First-principles data

| compound | theory | energy relative to the starting structure [eV] |
|---|---|---|
| Si: silicon with 4 Si added, in charge state +2, structure e881fa | PBEsol | -0.58 |
| Ru: the Ru(0001) surface with 1 O, 2 Ru and 1 H added, structure dc8448 | r2SCAN | -0.96 |
| AlN: AlN with 1 B, 1 Sc and 1 H added, and 2 Al removed, in charge state −1, structure fa8b6c | r2SCAN | -2.29 |
| low quartz (SiO2) incorporating an additional 2 B and 3 O (defect charge −2, geometry 416804) | PBEsol | -2.36 |
| GaN: GaN with 1 F, 1 Mg and 2 H added, and 1 Ga and 1 N removed, in charge state +1, structure 1eb194 | PBEsol | 0.21 |
| GaAs: GaAs with 1 Te added and 3 As removed, in charge state −1, structure e47484 | PBEsol | -1.11 |
| MgO: MgO with 1 B and 1 N added, and 2 Mg and 1 O removed, in charge state −2, structure 5040e5 | PBEsol | 0.55 |
| HfO2: monoclinic HfO2 with 2 C and 2 F added, and 2 O removed, structure 927f59 | PBEsol | -0.17 |
| GaSb: GaSb with 2 Si added, and 1 Ga and 2 Sb removed, in charge state −2, structure d56650 | PBEsol | -0.85 |
| SiC: 4H-SiC with 1 Al and 3 C added, and 3 Si removed, structure b7be10 | r2SCAN | -1.78 |
| InAs: the InAs(110) surface with 1 O and 1 Si added, structure 1bb8fd | PBEsol | -0.70 |
| InP: the InP(110) surface with 2 O and 4 H added, and 1 P removed, structure 43e5e0 | r2SCAN | -2.53 |
| BN: monolayer hexagonal BN with 2 C and 2 O added, structure 02d207 | PBEsol | 2.16 |
| Al2O3: α-Al2O3 with 3 H added, in charge state +1, structure 707ae8 | PBEsol | -2.65 |